| compound | space group | system | method | remark | average volume per atom [Å³ per atom] |
|---|---|---|---|---|---|
| Ag4Mg5Tl | P4/mmm | +3% biaxial strain in the (001) plane | GGA-PBEsol | - | 19.2 |
| VRu$_{3}$ | Pm$\bar{3}$m | - | PET-OMat-S (machine-learned potential) | - | 13.7 |
| K$_{4}$IrS$_{4}$ | C2/m | - | MACE-MPA-0 (machine-learned potential) | not the ground state | 29.7 |
| Y$_{3}$As$_{2}$Bi | P$\bar{3}$m1 | P$\bar{3}$m1 configuration, 17% heteroatomic pairs | GGA-PBEsol | - | 25.8 |
| MnCoC$_{2}$ | Pm | - | GGA-PBEsol | - | 7.8 |
| Sn$_{2}$Cd$_{3}$Hg$_{3}$Se$_{2}$Te$_{6}$ | P1 | - | GGA-PBEsol | - | 31.5 |
| Fe$_{8}$S$_{4}$TeSe$_{3}$ | I4mm | ε_[100] = +1.2%, uniaxial | rev-vdW-DF2 | - | 17.5 |
| In$_{7}$Zn$_{5}$ | Pmm2 | - | GGA-PBEsol | - | 20.9 |
| TiZrCN | P4mm | - | PET-OMat-S (machine-learned potential) | - | 11.4 |
| KBa$_{2}$BiO$_{5}$ | Immm | - | SG4 | - | 18.6 |
| RuBi$_{2}$O$_{6}$ | C2/m | -1.6% (100) biaxial strain | r²SCAN | - | 13.0 |
| CrFe2Ni5 | I4/mmm | - | GGA-PBEsol | doubtful | 10.7 |
| Ge$_{7}$S$_{3}$SeTe$_{3}$ | R3m | - | SevenNet-0 (machine-learned potential) | - | 25.3 |
| Os4FeGa5 | P4/mmm | -0.8% biaxial strain in the (110) plane | GGA-PBEsol | - | 13.2 |
| HfSn$_{4}$S$_{8}$Se$_{2}$ | C2/m | +3% (001) biaxial strain | SevenNet-l3i5+D3(BJ) (machine-learned potential) | - | 23.5 |
| Y$_{2}$Ni$_{4}$AlGe$_{3}$ | P$\bar{4}$m2 | ε_[100] = -1.5%, uniaxial | HSE | - | 15.7 |
| TaMo$_{2}$S$_{5}$Te | P3m1 | - | r2SCAN+D3(BJ) | - | 19.4 |
| Ru4Pd5 | I4/mmm | - | r²SCAN | - | 14.3 |
| Ag$_{2}$InSbSe$_{4}$ | C2 | - | GGA-PBEsol | - | 28.7 |
| Pd$_{3}$Ga | P6$_{3}$/mmc | - | MACE-MPA-0 (machine-learned potential) | - | 15.2 |
| Xe | Im-3m | - | r2SCAN+rVV10 | - | 58.8 |
| Bi$_{2}$CF$_{2}$ | P$\bar{3}$m1 | - | r2SCAN+rVV10 | - | 16.7 |
| Pd3Pt2Ni3 | R3m | at 4 GPa | r²SCAN | - | 13.5 |
| Ag$_{2}$ScAlSTe$_{3}$ | P1 | - | MACE-MPA-0 (machine-learned potential) | - | 30.5 |